First-principles data

WC gives the (110) facet of lanthanum diantimonide [Cmce, #64] (4.4 Å slab) a work function of 4.13 eV.
DFT (PBE) predicts that the (100) surface of LaSbTe [P4/nmm] (6.6 Å film) has a mean distance to the nearest neighbour of 3.152 Å, a distance between the film's outermost nuclei of 4.475 Å and a shortest distance between two atoms of 3.098 Å.
DFT (PBEsol) gives gallium incorporated on the zinc sublattice (site 5 of 6) in Zn3SeTe2 [Cm, #8] (with 8.33% gallium) a lattice constant a of 15.53 Å, a lattice constant b of 4.242 Å, a lattice constant c of 9.981 Å, a mean distance from the doped site to its 4 nearest neighbours of 2.677 Å and a change in volume per atom of 1.162 %.
DFT (PBE) predicts that antimony incorporated on the selenium sublattice in a sheet of GePtS2Se2 (1-in-12 replacement) (remark: doubtful: the moment doesn't fit the electron count, so bands are partly filled on this k-mesh) has a theoretical widest gap near the Fermi level of 0.820 eV and a theoretical gap between filled and empty levels of 0.000 eV.